{"compound": "amorphous InGaZnO4", "system": "Zn atom (bonded to 4 O; to 5 O without the defect; 2.44 Å from the defect) at an O vacancy holding one H (charge +1; as H on metal; the missing O was bonded to 1 In, 1 Ga and 2 Zn; nearest metals Ga at 1.9 Å, Zn at 2.3 Å, Zn at 2.4 Å, In at 2.5 Å and Zn at 3.2 Å)", "method": "LAK on r²SCAN geometries", "remark": "such values missed their lab check; a learned potential made the glass", "C_Q(⁶⁷Zn) [MHz]": -31.4}